amorphous As37S39Se24
functional: r2SCAN+rVV10
remark: a learned potential made the glass
density: 3.530 g/cc
Young's modulus: 14.6 GPa
mean number of nearest neighbours: 2.36
mean bond length: 2.328 Å
energy of formation: -0.0444 eV atom⁻¹

a-SiSe (atomic ratio Si:Se = 35:65)
functional: r2SCAN with HSE06's shift
remark: a learned potential made the glass
n (λ = 1550 nm): 2.145